Simulation summary

When rhombohedral AcMo(BO3)2 in R-3 is calculated with r²SCAN + spin-orbit coupling, the magnetic anisotropy constant K is -0.51 MJ/m³ and the magnetocrystalline anisotropy energy is -0.40 meV per magnetic atom.
When substitutional vanadium on the Zr site in monoclinic Zr3O3N2 in Cm (2a (0.67, 0, 0.19)) is calculated with r²SCAN with HSE06 band edges (remark: further charges may be stable), the ZPL (h⁺ capture at q = 0) is 1.99 eV, the Franck-Condon shift dFC for capture of a hole by a center of charge 0 is 0.80 eV, the average phonon energy for hole capture in charge state 0 is 66 meV, the S (Huang–Rhys, lower bound) for h⁺ capture at q = 0 is 12.1, the crossing-point barrier for nonradiative multiphonon hole capture by the center in charge state 0 is 0.45 eV and the PL band maximum ħω_max for radiative capture of a VBM hole in charge state 0 is 1.20 eV.
We ran DFT (r2SCAN) on monoclinic Pt3Cu4Au2 intermetallic in C2/m and found that its Vzz at the Au nucleus is 13.4 ×10²¹ V/m², its ηQ(Au) is 0.11, its unsigned quadrupole coupling constant (QCC) of Au is 178 MHz and its highest Au NQR frequency is 89.1 MHz.
When orthorhombic Ti2Mn2Sn intermetallic in Cmmm is calculated with DFT (r2SCAN), the spin-wave exchange stiffness D is 1000 meV Å² and the exchange constant A is 19 pJ/m.